HfTa2Cu3Zn6 (Cmm2) | DFT (PBEsol) | bulk modulus: 135 GPa
MoPd4 (I4/m) | MEAM (force field) | bulk modulus: 214 GPa
Hf2RuAl3 (P63/mmc) | HSE06 hybrid DFT | bulk modulus: 155 GPa
Na2ThSb2 (P-3m1) | HSEsol | bulk modulus: 57 GPa